Pd<sub>3</sub>SnY<sub>4</sub> (Pmm2) / r2SCAN / reflectance (450 nm): 44 % / reflectance (550 nm): 49 % / reflectance (633 nm): 52 % / reflectance (650 nm): 54 %
IrZn6 (Fm-3m) / r2SCAN / states at Fermi level with spin-orbit coupling: 0.30 per eV per atom / cohesive energy with spin-orbit coupling: 2.33 eV/atom
Sc4GaTe3 (P2/c) / r2SCAN / volume: 24.7 Å³ per atom
PSc<sub>4</sub>Se<sub>3</sub> (Cmmm) / r2SCAN / nearest neighbours (Sc–P): 2.56 Å / nearest neighbours (Sc–Se): 2.72 Å
CuC<sub>3</sub>NH<sub>4</sub>I (P-1) / r2SCAN+rVV10 shifted to the HSE06 gap / refractive index at 589 nm (at 25° from a): 2.00 / refractive index at 589 nm (at 25° from c): 2.15 / refractive index at 589 nm (at 54° from b): 2.39
Ba<sub>3</sub>In<sub>2</sub>MoO<sub>9</sub> (P-3m1) / r2SCAN / electrons per atom (filled shells, Ba 5p): 5.9 / band centre from the valence band top (filled shells, Ba 5p): -10.93 eV / electrons per atom (filled shells, In 5s): 0.5 / band centre from the valence band top (filled shells, In 5s): -5.47 eV / electrons per atom (filled shells, In 5p): 0.7 / band centre from the valence band top (filled shells, In 5p): -3.52 eV
In<sub>3</sub>Ir<sub>2</sub>Mg<sub>3</sub>Ni (P-62m) / r2SCAN / interband ε2 (3 eV): 12 / interband ε2 (5 eV): 5.9
NPdVZr<sub>2</sub> (P4/mmm) / r2SCAN / interband ε2 (3 eV): 12 / interband ε2 (5 eV): 9.0
AgBiCr<sub>4</sub>O<sub>14</sub> (I4) / r2SCAN / mean electron mass: 13.00 electron masses
LiVHP2O7 (P-1) / r2SCAN+U shifted to the HSE06 gap / refractive index at long wavelengths: 1.65 / electronic permittivity: 2.72 / refractive index at 589 nm: 1.66 / birefringence at long wavelengths: 0.052 / birefringence at 589 nm: 0.053 / Abbe number: 69
CuGaAl (F-43m) / r2SCAN (remark: metallic, and in good metals electrons carry most of the heat) / electronic thermal conductivity by Wiedemann Franz at 300 K: 150 W/(m K) / bulk over shear modulus: 1.97 / longitudinal sound speed: 5.57 km/s / transverse sound speed: 3.06 km/s / mean sound speed: 3.42 km/s / Debye temperature: 407 K / minimum lattice thermal conductivity: 1.0 W/(m K)
CeNiP<sub>2</sub> (I-4m2) / r2SCAN / colour CIELAB (L*): 75 / colour CIELAB (a*): 0.00 / colour CIELAB (b*): 5 / colour CIELAB (C*): 5